{"formula": "lithium copper pyrophosphate", "sg": "C2/c, monoclinic", "xc": "r²SCAN+U", "electron occupation of the 3d subshell per copper atom": 9.2, "normalized first moment of the occupied Cu 3d projected density of states about the VBM [eV]": -3.15, "electron occupation of the 3p subshell per phosphorus atom": 1.1, "normalized first moment of the occupied P 3p projected density of states about the VBM [eV]": -5.27, "electron occupation of the 2p subshell per oxygen atom": 5.1, "normalized first moment of the occupied O 2p projected density of states about the VBM [eV]": -2.96}
{"formula": "Zr2Pt2AlSb", "sg": "I-42d", "xc": "r²SCAN", "electron occupation of the 5s subshell per antimony atom": 1.6, "normalized first moment of the occupied Sb 5s projected density of states about the VBM [eV]": -9.93, "electron occupation of the 5p subshell per antimony atom": 3.6, "normalized first moment of the occupied Sb 5p projected density of states about the VBM [eV]": -3.36}
{"formula": "NH4Zn(NH3)PO4", "sg": "P21/c", "xc": "r²SCAN+rVV10", "electron occupation of the 2p subshell per nitrogen atom": 4.3, "normalized first moment of the occupied N 2p projected density of states about the VBM [eV]": -5.98, "electron occupation of the 1s subshell per hydrogen atom": 0.5, "normalized first moment of the occupied H 1s projected density of states about the VBM [eV]": -6.80}
{"formula": "LaTaSn", "sg": "P4/nmm, tetragonal", "xc": "r²SCAN", "electron occupation of the 5d subshell per lanthanum atom": 2.2, "La 5d-band center vs. EF (occupied states) [eV]": -1.60, "electron occupation of the 4f subshell per lanthanum atom": 0.1, "La 4f-band center vs. EF (occupied states) [eV]": -1.16, "electron occupation of the 5d subshell per tantalum atom": 4.0, "Ta 5d-band center vs. EF (occupied states) [eV]": -1.49}